{"compound": "α-Ga2O3", "system": "Cu on the Ga site, neutral, 2 unpaired electrons, 1e20 defects/cm³, averaged over directions", "method": "PBEsol (partly with r²SCAN force constants) + T-matrix and Boltzmann transport", "remark": "the same calculation in r2SCAN missed its lab check; leaves out scattering by the defect's spin or reorientation", "suppression of the phonon thermal conductivity at 300 K [%]": 1.5, "added lattice thermal resistivity Δ(1/κL) at 300 K [m K/kW]": 1.0}
{"compound": "m-HfO2", "system": "Mg on the Hf site, charge +1, 1 unpaired electron, no free-carrier scattering, 1e20 defects/cm³, averaged over directions", "method": "r²SCAN + T-matrix and Boltzmann transport", "remark": "this method missed its lab check on dopants that give free carriers; the defect's scattering is probably a little low; leaves out scattering by the defect's spin or reorientation; the host's anharmonic force constants fit less well than usual; rough, as a distortion around the defect is nearly unstable", "suppression of the phonon thermal conductivity at 300 K [%]": 34, "added lattice thermal resistivity Δ(1/κL) at 300 K [m K/kW]": 39}
{"compound": "GaN", "system": "Ta in an interstitial position, charge +3, no free-carrier scattering, 1e20 defects/cm³, averaged over directions", "method": "PBEsol (partly with r²SCAN force constants) + T-matrix and Boltzmann transport", "remark": "the same calculation in r2SCAN missed its lab check on dopants that give free carriers; the defect's scattering is probably a little low; rough, as a distortion around the defect is nearly unstable", "suppression of the phonon thermal conductivity at 300 K [%]": 82, "added lattice thermal resistivity Δ(1/κL) at 300 K [m K/kW]": 20}
{"compound": "cubic BN", "system": "Mg in an interstitial position, neutral, 1e20 defects/cm³", "method": "PBEsol (partly with r²SCAN force constants) + T-matrix and Boltzmann transport", "remark": "the same calculation in r2SCAN missed its lab check; from a small supercell, whose images affect the defect strongly", "suppression of the phonon thermal conductivity at 300 K [%]": 70, "added lattice thermal resistivity Δ(1/κL) at 300 K [m K/kW]": 2.7}
{"compound": "wurtzite ZnO", "space_group": "P63mc", "system": "Cr on Zn's site, charge +2, 2 unpaired electrons, no free-carrier scattering, 1e20 defects/cm³, averaged over directions", "method": "r²SCAN + T-matrix and Boltzmann transport", "remark": "this method missed its lab check on dopants that give free carriers; the defect's scattering is probably a little low; leaves out scattering by the defect's spin or reorientation", "suppression of the phonon thermal conductivity at 300 K [%]": 24, "added lattice thermal resistivity Δ(1/κL) at 300 K [m K/kW]": 6.7}
{"compound": "corundum (Al2O3)", "system": "F in an interstitial position, charge +1, no free-carrier scattering, 1e20 defects/cm³, averaged over directions", "method": "PBEsol (partly with r²SCAN force constants) + T-matrix and Boltzmann transport", "remark": "the same calculation in r2SCAN missed its lab check on dopants that give free carriers; the defect's scattering is probably a little low; may not be converged in the phonon mesh", "suppression of the phonon thermal conductivity at 300 K [%]": 24, "added lattice thermal resistivity Δ(1/κL) at 300 K [m K/kW]": 8.5}
{"compound": "GaAs", "system": "C in an interstitial position, neutral, 2 unpaired electrons, 1e20 defects/cm³", "method": "HSE06 (partly with r²SCAN force constants) + T-matrix and Boltzmann transport", "remark": "the same calculation in r2SCAN missed its lab check; leaves out scattering by the defect's spin or reorientation; from a small supercell, whose images affect the defect strongly; rough, as an atom is too loosely held to be harmonic", "suppression of the phonon thermal conductivity at 300 K [%]": 40, "added lattice thermal resistivity Δ(1/κL) at 300 K [m K/kW]": 15}
{"compound": "3C-SiC", "system": "Mn in an interstitial position, charge +2, 5 unpaired electrons, no free-carrier scattering, 1e20 defects/cm³", "method": "HSE06 (partly with r²SCAN force constants) + T-matrix and Boltzmann transport", "remark": "the same calculation in r2SCAN missed its lab check on dopants that give free carriers; the defect's scattering is probably a little low; leaves out scattering by the defect's spin or reorientation; may not be converged in the phonon mesh", "suppression of the phonon thermal conductivity at 300 K [%]": 58, "added lattice thermal resistivity Δ(1/κL) at 300 K [m K/kW]": 2.6}
{"compound": "zincblende AlP", "space_group": "No. 216", "system": "Ni in an interstitial position, neutral, 1e20 defects/cm³", "method": "r²SCAN + T-matrix and Boltzmann transport", "remark": "this method missed its lab check; rough, as an atom is too loosely held to be harmonic", "suppression of the phonon thermal conductivity at 300 K [%]": 40, "added lattice thermal resistivity Δ(1/κL) at 300 K [m K/kW]": 6.4}
{"compound": "Si", "system": "substitutional Te, neutral, 1e20 defects/cm³", "method": "r²SCAN + T-matrix and Boltzmann transport", "remark": "this method missed its lab check; rough, as its electronic state depends on the k-points; sensitive to a small gap between the defect's levels", "suppression of the phonon thermal conductivity at 300 K [%]": 65, "added lattice thermal resistivity Δ(1/κL) at 300 K [m K/kW]": 12}
{"compound": "ZnSe", "system": "Sb on the Se site, charge -1, no free-carrier scattering, 1e20 defects/cm³", "method": "r²SCAN + T-matrix and Boltzmann transport", "remark": "this method missed its lab check on dopants that give free carriers; the defect's scattering is probably a little low; the change in the bonds probably reaches beyond the atoms calculated", "suppression of the phonon thermal conductivity at 300 K [%]": 14, "added lattice thermal resistivity Δ(1/κL) at 300 K [m K/kW]": 9.3}
{"compound": "zinc-blende GeSi", "space_group": "F-43m", "system": "W on Si's site, ordered model, charge -1, 1 unpaired electron, no free-carrier scattering, 1e20 defects/cm³", "method": "HSE06 (partly with r²SCAN force constants) + T-matrix and Boltzmann transport", "remark": "the same calculation in r2SCAN missed its lab check on dopants that give free carriers; leaves out scattering by the defect's spin or reorientation; from a small supercell, whose images affect the defect strongly; the real, disordered material conducts heat much less well; the force constants are rough", "suppression of the phonon thermal conductivity at 300 K [%]": 74, "added lattice thermal resistivity Δ(1/κL) at 300 K [m K/kW]": 21}